Computed values

Formula, Space group, Method, Remark, Result
ZrTaSi, "P4/nmm, #129", PET-OMAD-S (machine-learned potential), -, elastic modulus C11 176.8 GPa; elastic modulus C12 184.5 GPa; elastic modulus C13 86.43 GPa; elastic modulus C33 302.4 GPa; elastic modulus C44 81.06 GPa
HgTaPd, "P4/nmm, #129", HSE06, doubtful: the cell is unstable against strain in DFT, elastic modulus C11 179.6 GPa; elastic modulus C12 105.2 GPa; elastic modulus C13 45.10 GPa; elastic modulus C33 83.02 GPa; elastic modulus C44 -15.00 GPa
AgBiW2O8, "I-4, #82", MACE-MPA-0 (machine-learned potential), -, elastic modulus C11 90.04 GPa; elastic modulus C12 81.34 GPa; elastic modulus C13 49.01 GPa; elastic modulus C33 99.27 GPa; elastic modulus C44 3.41 GPa
Cu2Ta3, "P-3m1, #164", MACE-MPA-0 (machine-learned potential), -, elastic modulus C11 188.9 GPa; elastic modulus C12 201.8 GPa; elastic modulus C13 127.0 GPa; elastic modulus C33 276.6 GPa; elastic modulus C44 30.01 GPa
V2PdGa, P4/mmm, MACE-MPA-0 (machine-learned potential), -, elastic modulus C11 167.9 GPa; elastic modulus C12 178.1 GPa; elastic modulus C13 131.1 GPa; elastic modulus C33 278.2 GPa; elastic modulus C44 91.09 GPa
Cs2RbInF6, "R-3, #148", PBEsol, doubtful: the cell is unstable against strain in DFT, elastic modulus C11 36.69 GPa; elastic modulus C12 37.43 GPa; elastic modulus C13 23.69 GPa; elastic modulus C33 41.89 GPa; elastic modulus C44 -3.00 GPa
CsNO3, "R32, #155", SevenNet-0 (machine-learned potential), -, elastic modulus C11 27.41 GPa; elastic modulus C12 14.86 GPa; elastic modulus C13 13.32 GPa; elastic modulus C33 12.39 GPa; elastic modulus C44 3.88 GPa
TiNiCuAl, F-43m, EAM (force field), -, elastic modulus C11 91.85 GPa; elastic modulus C12 95.48 GPa; elastic modulus C44 64.12 GPa
NaAlS2, "R-3m, #166", PBEsol, doubtful: the cell is unstable against strain in DFT, elastic modulus C11 100.7 GPa; elastic modulus C12 28.72 GPa; elastic modulus C13 16.13 GPa; elastic modulus C33 176.2 GPa; elastic modulus C44 -23.46 GPa
Ba2ZrPbO6, "I4/m, #87", PBEsol, doubtful: the cell is unstable against strain in DFT, elastic modulus C11 226.9 GPa; elastic modulus C12 85.99 GPa; elastic modulus C13 91.70 GPa; elastic modulus C33 262.2 GPa; elastic modulus C44 -19.27 GPa
AgBS2, "I-42d, #122", PET-OMAD-S (machine-learned potential), -, elastic modulus C11 149.7 GPa; elastic modulus C12 91.96 GPa; elastic modulus C13 84.41 GPa; elastic modulus C33 111.1 GPa; elastic modulus C44 -19.28 GPa; highest Γ-point phonon frequency of the simulation cell 641.2 cm-1
Au2PdSn, R3m, PET-OMAD-S (machine-learned potential), -, elastic modulus C11 120.5 GPa; elastic modulus C12 136.7 GPa; elastic modulus C13 94.49 GPa; elastic modulus C33 121.2 GPa; elastic modulus C44 -4.58 GPa
HgPb3S3Se, "R3m, #160", LDA, doubtful: the cell is unstable against strain in DFT, elastic modulus C11 72.54 GPa; elastic modulus C12 82.59 GPa; elastic modulus C13 54.12 GPa; elastic modulus C33 91.44 GPa; elastic modulus C44 -14.97 GPa
SrNbOsGa, "F-43m, #216", PET-MAD-S 1.6+D3(BJ) (machine-learned potential), doubtful: the cell is unstable against strain in DFT, elastic modulus C11 179.9 GPa; elastic modulus C12 111.0 GPa; elastic modulus C44 -10.83 GPa
AgLiCdO2, P3m1, MACE-MPA-0 (machine-learned potential), doubtful: the cell is unstable against strain in DFT, elastic modulus C11 76.41 GPa; elastic modulus C12 74.83 GPa; elastic modulus C13 65.93 GPa; elastic modulus C33 128.7 GPa; elastic modulus C44 -9.40 GPa
MoNiAl2, "P4mm, #99", PET-OMat-S (machine-learned potential), doubtful: the cell is unstable against strain in DFT, elastic modulus C11 253.2 GPa; elastic modulus C12 72.11 GPa; elastic modulus C13 86.03 GPa; elastic modulus C33 193.5 GPa; elastic modulus C44 -49.51 GPa
SnPo, F-43m, PET-MAD-S 1.6 (machine-learned potential), -, elastic modulus C11 28.74 GPa; elastic modulus C12 24.85 GPa; elastic modulus C44 -0.08 GPa
In4B2As3Sb3, "P3m1, #156", PET-OMat-S (machine-learned potential), -, elastic modulus C11 41.27 GPa; elastic modulus C12 41.44 GPa; elastic modulus C13 40.04 GPa; elastic modulus C33 105.4 GPa; elastic modulus C44 18.50 GPa
La2Sn2Te, R-3m, PET-OMat-S (machine-learned potential), -, elastic modulus C11 63.41 GPa; elastic modulus C12 57.15 GPa; elastic modulus C13 34.38 GPa; elastic modulus C33 61.75 GPa; elastic modulus C44 24.99 GPa
InCu2Sb, R-3m, PET-OMat-S (machine-learned potential), -, elastic modulus C11 92.20 GPa; elastic modulus C12 52.79 GPa; elastic modulus C13 47.22 GPa; elastic modulus C33 76.55 GPa; elastic modulus C44 5.92 GPa
Ti2Pt2GeC, "R3m, #160", PBEsol, doubtful: the cell is unstable against strain in DFT, elastic modulus C11 244.5 GPa; elastic modulus C12 149.7 GPa; elastic modulus C13 130.9 GPa; elastic modulus C33 271.9 GPa; elastic modulus C44 0.04 GPa
ZnAgAl2, "P4/mmm, #123", PET-OMat-S (machine-learned potential), -, elastic modulus C11 109.5 GPa; elastic modulus C12 82.13 GPa; elastic modulus C13 55.82 GPa; elastic modulus C33 125.1 GPa; elastic modulus C44 -0.61 GPa
TlPO4, "I-4, #82", WC, -, elastic modulus C11 27.69 GPa; elastic modulus C12 15.54 GPa; elastic modulus C13 19.82 GPa; elastic modulus C33 17.36 GPa; elastic modulus C44 7.55 GPa
Rb2GaAlO4, "I-4, #82", PET-MAD-S 1.6 (machine-learned potential), -, elastic modulus C11 150.2 GPa; elastic modulus C12 39.30 GPa; elastic modulus C13 60.17 GPa; elastic modulus C33 80.13 GPa; elastic modulus C44 -0.62 GPa
PdCuSn2, "Fm-3m, #225", PET-OMAD-S (machine-learned potential), -, elastic modulus C11 90.18 GPa; elastic modulus C12 96.67 GPa; elastic modulus C44 2.23 GPa
HfNb3, "Fm-3m, #225", MACE-MPA-0 (machine-learned potential), -, elastic modulus C11 128.9 GPa; elastic modulus C12 113.1 GPa; elastic modulus C44 -7.17 GPa
IrRuGe, "P-62m, #189", PBEsol, doubtful: the cell is unstable against strain in DFT, elastic modulus C11 174.6 GPa; elastic modulus C12 446.9 GPa; elastic modulus C13 184.8 GPa; elastic modulus C33 342.7 GPa; elastic modulus C44 80.65 GPa
LiAlS2, "R-3m, #166", PET-MAD-S 1.6 (machine-learned potential), doubtful: the cell is unstable against strain in DFT, elastic modulus C11 112.0 GPa; elastic modulus C12 26.46 GPa; elastic modulus C13 15.01 GPa; elastic modulus C33 181.7 GPa; elastic modulus C44 -17.43 GPa
TaWTi2C4, "P3m1, #156", PBEsol, doubtful: the cell is unstable against strain in DFT, elastic modulus C11 493.7 GPa; elastic modulus C12 169.1 GPa; elastic modulus C13 138.6 GPa; elastic modulus C33 708.9 GPa; elastic modulus C44 -67.43 GPa
InAl3NSb3, R3m, PBEsol, doubtful: the cell is unstable against strain in DFT, elastic modulus C11 61.44 GPa; elastic modulus C12 88.89 GPa; elastic modulus C13 50.10 GPa; elastic modulus C33 74.78 GPa; elastic modulus C44 15.82 GPa
VAl2F4, "I4/mmm, #139", r2SCAN, -, elastic modulus C11 160.6 GPa; elastic modulus C12 37.24 GPa; elastic modulus C13 17.26 GPa; elastic modulus C33 146.4 GPa; elastic modulus C44 18.41 GPa; maximum spin magnetic moment on a single atom 1.903 μ_B
YScCu2O2S2, P4mm, SevenNet-0+D3(BJ) (machine-learned potential), doubtful: the cell is unstable against strain in DFT, elastic modulus C11 192.5 GPa; elastic modulus C12 90.37 GPa; elastic modulus C13 83.23 GPa; elastic modulus C33 143.5 GPa; elastic modulus C44 -2.61 GPa